DFT results

formula & space group & system & method & remark & result & measured \\
\hline
Li2Ti4O9 & P-3c1 & - & hybrid DFT (HSE06) & - & calculated bandgap energy 4.7 eV & - \\
thallium vanadium selenide Tl$_{3}$VSe$_{4}$ & I-43m & - & hybrid DFT (HSE06) & - & calculated smallest direct gap 2.38 eV; calculated E$_{g}$ (with SOC) 2.20 eV & - \\
SrZr2N3 & P-3m1 & - & DFT (r2SCAN) & - & mean atomic volume 14 Å^3/atom & - \\
Tl2S & P63/mmc & - & optB86b-vdW & - & calculated smallest direct gap 0.36 eV & Tl2S (R-3): band gap 1.2 eV \\
Fe$_{2}$Ni$_{3}$Al intermetallic & Cmmm & - & DFT (r2SCAN) & - & mean atomic volume 11 Å^3/atom & - \\
NbNOF$_{6}$ & P-1 & - & a learned potential, harmonic, on a structure that the potential relaxed and DFT didn't & - & lowest zone-center optical phonon frequency (MLIP, imaginary shown as negative) 44 cm⁻¹; ML-potential frequency of the top Gamma-point phonon excluding the LO shift 2396 cm⁻¹; phonon ω$_{min}$ over cell-doubling q (ML potential, < 0 if imaginary) 33 cm⁻¹; imaginary soft-mode frequency from an ML potential (most negative value, 0 if none) 0 cm⁻¹; maximum phonon frequency (machine-learning potential) 2399 cm⁻¹; first moment of the normalised phonon DOS from a machine-learned potential 346 cm⁻¹ & - \\
Al$_{2}$NaGeAs & P3m1 & (11-20) surface & r²SCAN+rVV10 & - & surface formation energy 0.8 J/m² & - \\
magnesium beryllium oxide MgBeO$_{2}$ & I-42d & - & DFT (r2SCAN) & - & proportion of the positive part of the thermal expansion coefficient α at 300 K cancelled by phonons with Grüneisen parameter γ < 0, from the r2SCAN functional 14 %; r2SCAN full-QHA average linear CTE at 300 K 4.9 10⁻⁶/K & - \\
barium fluorotitanate (BaTiF$_{6}$) & R-3m & gap: G0W0 & G₀W₀@r²SCAN & - & minimum vertical gap from one-shot GW before the excitonic correction 8.81 eV & - \\
hafnium digermanide (HfGe$_{2}$) & Fddd & (311) surface & DFT (r2SCAN) & - & surface formation energy 1.4 J/m² & - \\
Al6Ge5 & R-3c & - & DFT (r2SCAN) & - & modulus of rigidity (G) 50 GPa; Young's modulus of elasticity 123 GPa & - \\
TeSeO4 & Pmc21 & - & r²SCAN+rVV10 & - & formation energy per atom -0.9 eV/atom & - \\
calcium iron scandium oxide CaFeScO$_{4}$ & P2$_{1}$/m & gap: HSE06, wavelength: 193, thickness: 500 & r²SCAN+U with independent particles and HSE06's gap, at long wavelengths & - & index of refraction n(λ → ∞) at the independent-particle level 2.09; IPA birefringence Δn(0) in the static limit 0.075 & - \\
Ru$_{2}$NbIn intermetallic & Fm-3m & temperature: 300 & Boltzmann equation in PET-MAD, on a structure that the potential relaxed and DFT didn't & - & mean relative phonon linewidth at 300 K (BTE, machine-learning potential) 0.38 %; relative weight of the Wigner coherence term in κ$_{lat}$ at 300 K (BTE with an ML interatomic potential) 0.98 %; MLIP-BTE ratio of four-phonon to total scattering for heat-conducting modes at T = 300 K 10.1 %; phonon MFP at 50% of cumulative κ$_{L}$ at 300 K from the Boltzmann transport equation with an MLIP 28.5 nm & - \\
SnBeCuAgTe$_{4}$ & I-4 & temperature: 600, bands: hse06, carriers: electrons, doping: 19 & phonons at Γ and the response to a field (r²SCAN+rVV10) & - & DC dielectric constant specified in the AMSET settings 14.7; effective phonon energy for polar optical scattering 21 meV & - \\
potassium beryllium selenide K$_{2}$BeSe$_{2}$ & Ibam & - & DD-RSH-CAM with spin-orbit coupling & - & calculated energy by which the lowest direct gap exceeds the band gap with the DD-RSH-CAM functional 0.10 eV & - \\
Ga$_{6}$CdAs$_{4}$Se$_{4}$ & P-42m & - & r²SCAN+rVV10 & - & magnetic moment 0.0 μB per atom & - \\
LiGeAsO$_{5}$ & C2/m & - & DFT (r2SCAN) & - & bulk modulus B$_{0}$ 74 GPa & - \\
NaCl-type germanium monoarsenide & - & (100) surface & DFT (PBEsol) & - & surface formation energy 0.5 J/m² & - \\
VTc7 & P-6m2 & - & DFT (r2SCAN) & - & mean atomic volume 14 Å^3/atom & - \\
lithium gallium titanium oxide LiGaTi$_{2}$O$_{6}$ & R3 & - & r²SCANh & without LO-TO splitting & maximum zone-center phonon frequency (no LO-TO splitting) 772 cm⁻¹ & - \\
titanium selenide Ti$_{3}$Se$_{4}$ & P6$_{3}$/m & - & DFT (PBEsol) & - & theoretical density 5.25 g cm⁻³; decomposition energy ΔE$_{d}$ (compound minus competing phases) -36 meV per atom; total density of states (TDOS) at E$_{F}$ 0.29 per eV per atom & - \\
HfZrN2 & P4/mmm & - & r²SCAN with the coupling to phonons & - & electronic specific heat coefficient γ calculated with r2SCAN 5.51 mJ/(mol K²) & - \\
germanous oxide (GeO) & P2$_{1}$2$_{1}$2$_{1}$ & - & DFT (r2SCAN) & - & lattice thermal conductivity κ$_{a}$ at 300 K from r2SCAN BTE calculations 2.75 W/(m·K); BTE-calculated b-direction phonon thermal conductivity κ$_{ph}$ at 300 K in r2SCAN 2.59 W/(m·K); κ$_{L}$ along c at 300 K (r2SCAN-BTE) 2.58 W/(m·K); phonon mean free path at 50% cumulative lattice thermal conductivity at 300 K (BTE, r2SCAN) 18.0 nm; isotopically pure average lattice thermal conductivity at 300 K (r2SCAN, BTE) 2.68 W/(m·K); four-phonon scattering fraction for heat-carrying modes at 300 K from the Boltzmann transport equation with r2SCAN 6.1 % & - \\